DFT results

CaMoF6 (R-3) by the RPA on the spins' coupling (on r2SCAN+U's orbitals) (remark: too small to rank the orders) => lead of parallel spins by the RPA 0.0 meV per magnetic atom
iron(II) titanate (P-1, No. 2) by the RPA on the spins' coupling (on r2SCAN+U's orbitals) (remark: too small to rank the orders) => lead of parallel spins by the RPA -4 meV per magnetic atom
Cd2MnTe3 (I-4m2, No. 119) by the RPA on the spins' coupling (on r2SCAN+U's orbitals) => lead of parallel spins by the RPA -19 meV per magnetic atom, coupling across one anion by the RPA -4.9 meV
CrOF (Pmn21, No. 31) by the RPA on the spins' coupling (on r2SCAN+U's orbitals) => lead of parallel spins by the RPA -10 meV per magnetic atom
MnW(PO4)2 (P21/m) by the RPA on the spins' coupling (on r2SCAN+U's orbitals) => lead of parallel spins by the RPA -20 meV per magnetic atom, coupling across one anion by the RPA -5.0 meV
Sr2CuF6 (Cmce, No. 64) by the RPA on the spins' coupling (on r2SCAN+U's orbitals) (remark: too small to rank the orders) => lead of parallel spins by the RPA 0.0 meV per magnetic atom
Mn3Ga2O8 (C2/m, No. 12) by the RPA on the spins' coupling (on r2SCAN+U's orbitals) (remark: too small to rank the orders) => lead of parallel spins by the RPA -5 meV per magnetic atom
CuC4H4O4·H2O (P-1, No. 2) by the RPA on the spins' coupling (on r2SCAN+U's orbitals) => lead of parallel spins by the RPA -13 meV per magnetic atom